First-principles data

[PBE+D3] MgZnO2 (Pmc21), neutral V_Mg, 32-atom simulation cell, with respect to the elemental phases (remark: doubtful: it includes the strain energy of another functional's geometry): E_form = 8.7 eV
[PBEsol] boron arsenide (BAs), neutral As_B in a sheet, B-rich environment, 32 atoms per supercell: E_form = -0.6 eV